Computed values

compound & space group & theory & remark & result \\
\hline
CsMoF6 & Immm & r2SCAN+U & - & electric field gradient (EFG) Vzz at cesium nuclei -2.19 ×10²¹ V/m²; quadrupole asymmetry parameter for cesium 0.20; Cs quadrupolar coupling constant CQ (absolute value) 0.182 MHz; max. NQR freq. (Cs) 0.039 MHz; electric field gradient (EFG) Vzz at molybdenum nuclei 17.5 ×10²¹ V/m²; quadrupole asymmetry parameter for molybdenum 0.06 \\
CaSO4 & Pmn21 & r2SCAN + SOC & - & valence-band spin splitting 0.00 meV; spin-splitting energy ΔE (CB) 0.00 meV \\
red lead (Pb3O4) & - & r2SCAN meta-GGA & - & average Bader charge of Pb 1.57 e; average Bader charge of O -1.17 e \\
KZnScCl6 & P-31c & r2SCAN meta-GGA & - & r2SCAN band gap without spin-orbit coupling 4.20 eV \\
Ba2CoPtN & P4/mmm & r2SCAN meta-GGA & - & DOS(EF) 0.18 per eV per atom \\
NbMnFe4 & F-43m & r2SCAN meta-GGA & - & relative change in magnetic moment per unit volumetric strain, (dM/M)/(dV/V) 0.93; bulk modulus 161 GPa \\
YRh4CuSn2 & R-3m & r2SCAN meta-GGA & metallic, and in good metals electrons carry most of the heat & B/G ratio 3.29; longitudinal sound velocity 4.54 km s⁻¹; shear wave velocity 2.11 km s⁻¹; Debye velocity 2.38 km s⁻¹; T_Debye 279 K; lower limit of lattice thermal conductivity 0.76 W/m-K \\
Ti4MnCu3 & P4/mmm & r2SCAN meta-GGA & - & magnetic moment on the manganese atom -0.27 μ_B \\
Y5As4S & I4/m & r2SCAN meta-GGA & - & elastic stiffness C11 184 GPa; elastic stiffness C12 41.6 GPa; elastic stiffness C13 27.4 GPa; elastic stiffness C33 202 GPa; elastic stiffness C44 45.9 GPa; elastic stiffness C66 59.7 GPa \\
Ba3As2 & P-3m1 & r2SCAN+rVV10 shifted to the HSE06 gap & - & refractive index extrapolated to infinite wavelength 2.89; ion-clamped dielectric constant 8.34; optical constant n at 589 nm 3.18; static electronic birefringence 0.126; birefringence at 589 nm 0.294; energy at which direct absorption first reaches 1 per micrometre 1.09 eV \\
CaMgAu2Al2 & P-3m1 & r2SCAN meta-GGA & metallic, and in good metals electrons carry most of the heat & B/G ratio 1.96; longitudinal sound velocity 4.16 km s⁻¹; shear wave velocity 2.29 km s⁻¹; Debye velocity 2.55 km s⁻¹; T_Debye 279 K; lower limit of lattice thermal conductivity 0.65 W/m-K \\
YPu3Te4 & Cmmm & r2SCAN+rVV10 & - & ρλ along the worst axis 33.0 ×10⁻¹⁶ Ω m²; spin polarization of the current -17 % \\
BiCuIO6 & C2/c & HSE06 hybrid DFT & - & calculated minimum direct band gap 3.18 eV; calculated SOC-corrected band gap 2.89 eV \\
Y2RhAgC & P4/mmm & r2SCAN meta-GGA & - & absorption cross section per unit volume of a small sphere in water from 400 to 700 nm 18 μm²/μm³; absorption cross section per unit volume of a small sphere in water from 700 to 1350 nm 8.1 μm²/μm³ \\
Ni2Pd & I4/mmm & r2SCAN meta-GGA & - & real part of the dielectric constant at a wavelength of 633 nm -17; dielectric loss factor ε″ at 633 nm wavelength 16 \\
Ag2Cd3Cl8 & C2/m & r2SCAN+rVV10 & - & me* 0.35 mₑ \\
Y4MgAgAl2 & R-3m & r2SCAN meta-GGA & - & elastic stiffness C11 122 GPa; elastic stiffness C12 39.7 GPa; elastic stiffness C13 26.8 GPa; elastic stiffness C33 138 GPa; elastic stiffness C44 33.5 GPa; elastic stiffness C14 -13.6 GPa \\
Sr4Pd3Sn & Pmm2 & r2SCAN meta-GGA & - & elastic stiffness C11 47.0 GPa; elastic stiffness C12 30.8 GPa; elastic stiffness C13 27.4 GPa; elastic stiffness C22 56.4 GPa; elastic stiffness C23 31.1 GPa; elastic stiffness C33 51.0 GPa \\
Sr2CaBN3 & P4/mmm & r2SCAN meta-GGA & - & splitting of the top two valence bands 0.00 eV \\
K3Cu3Th2S7 & Cmcm & r2SCAN + SOC & - & valence-band spin splitting 0.00 meV; k-linear spin-splitting coefficient of the valence band 0.00 eV Å; spin-splitting energy ΔE (CB) 0.00 meV; SOC-induced spin-splitting parameter α (conduction band) 0.00 eV Å \\
C22H24O4S2 & P-1 & r2SCAN+rVV10 & - & elastic stiffness C24 1.5 GPa; elastic stiffness C25 0.1 GPa; elastic stiffness C26 -0.3 GPa; elastic stiffness C34 -4.0 GPa; elastic stiffness C35 5.4 GPa; elastic stiffness C36 0.9 GPa \\
CoV3O8 & P1 & r2SCAN+U & - & mean Bader atomic volume of cobalt 9.1 Å3; mean Bader atomic volume of vanadium 6.7 Å3; mean Bader atomic volume of oxygen 13.4 Å3 \\
TlInSiS4 & Pnma & r2SCAN + SOC & - & valence-band spin splitting 0.00 meV; k-linear spin-splitting coefficient of the valence band 0.00 eV Å; spin-splitting energy ΔE (CB) 0.00 meV; SOC-induced spin-splitting parameter α (conduction band) 0.00 eV Å \\
C6H2N3Cl3 & P21 & r2SCAN+rVV10 & - & n-type DOS effective mass 8.8 mₑ; electron effective density of states (Nc) at 300 K 6.5e+20 cm^-3; energy separation between the two lowest conduction bands 0.00 eV; effective mass (holes) 5.3 mₑ; effective hole mass for density of states calculations 4.9 mₑ; Nv at 300 K 2.7e+20 cm^-3 \\